First-principles data

monoclinic AgPtO2 (P2/m) by DFT-r2SCAN -> cell length a 6.244 Å, b-axis lattice constant 3.091 Å, lattice parameter c 6.356 Å, theoretical density 10.24 g/cm3, mean nearest-neighbour distance 2.059 Å, β (conventional cell) 117.7 °
Hf2RuPdBi2 (Fdd2) by DFT-r2SCAN -> cell length a 9.076 Å, b-axis lattice constant 9.092 Å, lattice parameter c 12.79 Å
monoclinic Sn4HfSSe9 (Cm) by HSE06+D3 -> cell length a 14.38 Å, b-axis lattice constant 3.779 Å, lattice parameter c 14.52 Å, theoretical density 5.880 g/cm3, mean nearest-neighbour distance 2.661 Å, β (conventional cell) 91.94 °
tetragonal ordered Ge0.75Si0.25 (I-42d) by DFT-HSE06 -> cell length a 5.617 Å, lattice parameter c 11.23 Å, theoretical density 4.611 g/cm3, mean nearest-neighbour distance 2.419 Å, minimum interatomic distance excluding H atoms 2.406 Å
rhombohedral Cu3Rh3S8 (R-3m) by DFT-r2SCAN -> cell length a 6.939 Å, lattice parameter c 16.90 Å
rhombohedral Ga3In4P7 (R3m), substitutional As on the P site (site 7 of 7), 1 in every 21 substituted by DFT-r2SCAN -> cell length a 4.043 Å, lattice parameter c 69.68 Å, ⟨d_NN⟩ (dopant site, 4-fold coordination) 2.583 Å, change in cell volume per atom 0.504 %
hexagonal CuSrGe (P63/mmc) by DFT-r2SCAN -> cell length a 4.169 Å, lattice parameter c 9.307 Å, theoretical density 5.306 g/cm3, mean nearest-neighbour distance 2.721 Å, minimum atomic pair distance r_min 2.407 Å
Heusler InNi2Mg by DFT-r2SCAN -> cell length a 6.118 Å; vs experiment: a = 6.167 Å (Cu2MnAl type)
tetragonal AgCa2 (I4/mcm) by DFT-r2SCAN -> cell length a 7.480 Å, lattice parameter c 6.663 Å, theoretical density 3.350 g/cm3, mean nearest-neighbour distance 3.222 Å, minimum atomic pair distance r_min 3.222 Å
HfMn4Ga (F-43m), Ge substituting for Ga, 1 in 4 by DFT-r2SCAN (remark: doubtful: the cells may be in different spin or electronic states, so their differences needn't come from the stated change) -> cell length a 6.986 Å, ⟨d_NN⟩ (dopant site, 16-fold coordination) 2.932 Å, change in cell volume per atom 8.506 %
rhombohedral SbSeCl (R-3m) by r²SCAN+D3(BJ) -> cell length a 3.995 Å, lattice parameter c 36.68 Å
trigonal Sn3Mg6Sr2 (P31m) by DFT-r2SCAN -> cell length a 8.683 Å, lattice parameter c 4.753 Å